Simulation summary

NaAgZn4Sc2O8 (space group P-3m1) | DFT-HSE06 | theoretical smallest valence-to-conduction band separation at the same k-point: 2.81 eV
CdI2-type vanadium(II) chloride | HSE06+D3 | theoretical smallest valence-to-conduction band separation at the same k-point: 4.31 eV | mass density: 3.27 g/cm³ | formation energy ΔE_cp relative to the most competing phases: -288 meV per atom; vs experiment: density = 3.09 g/cm³ (293 K)